Simulation summary

When Sc8InS4 [I4/m] is calculated with r²SCAN, the formation energy is -1.34 eV per atom.